r2SCAN meta-GGA run on amorphous InGaZnO4, Zn atom (bonded to 4 O; 3.88 Å from the defect) at interstitial H (charge -1; as a hydroxyl; nearest metals Zn at 2.3 Å, Ga at 2.3 Å, In at 2.6 Å, Ga at 2.7 Å and Ga at 3.2 Å) (remark: such values missed their lab check; a learned potential made the glass; it may ionize in a larger cell; metals trap two of the electrons, and in HSE06 such forms are almost never as stable as charge +1; includes a lasting rearrangement of the glass) finished: nuclear quadrupole coupling constant C_Q of ⁶⁷Zn = 43.9 MHz, EFG asymmetry parameter η = 0.57